Compound  Symmetry  Case  Theory  Calculated band gap [eV]
In4GaAs3Sb2  R3m  (11-20) surface, 6.6 Å film  LDA  0.3
Ca₄PtAu  P4/mmm  -  r2SCAN  0.0
V₄WIr₅  P4/mmm  -  vdW-DF3-opt2  0.0
SnSiTe₃  P3̄1m  -  HSE06  0.0
Sc₂IrNi₂Pt  C2/m  -  BLYP  0.0
ZrGeO4  I41/amd  -  DD-RSH-CAM  7.7
WNi₂  P6/mmm  -  WC  0.0
(100) Pd₈SbP₂ surface  C2/m  7.1 Å thick film  HSE06  0.0